* SnSSe (C2/m), sheet, 2 layers: HSE06+D3 mean electron mass 0.33 m_e
* TiNb2Pt (P42/mmc), Sc substituting for Ti, 1 in 8: r²SCAN lattice constant a 5.140 Å, lattice constant c 5.138 Å, mean distance from the doped site to its 14 nearest neighbours 3.013 Å, change in volume per atom 0.709 %
* Pb4Cd2Te3Se3 (C2): vdW-DF-C09 (remark: doubtful: the cell and its end members may not have kept one structure) energy of mixing from Pb2CdSe3 and Pb2CdTe3 in the Immm structure 14.01 meV/atom
* Ir6InAl (P4/mmm), Pd substituting for Ir (next to 4 In and 8 Ir), 1 in 24: PBEsol substitution energy -0.63 eV
* BeZn2Se2Te (P3m1, No. 156), point defect v_Zn^{0} (next to 4 Se), 24-atom supercell, elemental reference states: PBEsol defect formation energy 2.82 eV
* L12 FePd3 (Pm-3m, No. 221): rev-vdW-DF2 (remark: doubtful: the average over energy may be far from the value at the Fermi level itself, and can even change the other way) density of states within about 0.4 eV of the Fermi level 1.084 states/eV per atom, spin polarisation near the Fermi level -51.70 %
* Y3IrCu2Al3 (P-62m): LDA density of states within about 0.4 eV of the Fermi level 0.835 states/eV per atom
* CsCl-type RhAl, point defect Ti_Rh, 1/16 substitution: PBEsol density of states within about 0.4 eV of the Fermi level 0.372 states/eV per atom, spin polarisation near the Fermi level 18.36 %, net spin moment of the cell 2.304 μB, largest spin moment on one atom 1.144 μB
* Ti2Pd2Au2InAl (P-4m2), neutral In-on-Al antisite, 32-atom cell: r²SCAN mean outward shift of the defect site's first shell of neighbours 0.152 Å, largest shift of a host atom 0.183 Å
* A15 Ti3Au, point defect Si_Au, 1/8 substitution: PBEsol+SOC density of states within about 0.4 eV of the Fermi level 1.040 states/eV per atom
* K2TlGaF6 (R-3, No. 148): B1WC calculated widest gap near the Fermi level 6.093 eV, calculated gap between filled and empty levels 6.093 eV
* TiSTe (P2/m, No. 10): HSE06+D3(BJ) (remark: doubtful: it includes the strain energy of another functional's geometry) energy of formation -1.18 eV/atom
* Cu4Zn2Sn2SeS7 (Cm, No. 8), middle impurity pair: MS0 calculated gap between filled and empty levels 0.339 eV
* Hf5Zr2N2 (C2/m), O substituting for N, 1 in 8: MACE-MPA-0 (machine-learned potential) substitution energy -1.74 eV
* InGa3Al2N6 (C2, No. 5), (100) surface plane, 4.8 Å thick film: PBEsol ionization energy 5.63 eV
* Nb3V2N5 (P-6m2, No. 187): rev-vdW-DF2 density of states within about 0.4 eV of the Fermi level 0.210 states/eV per atom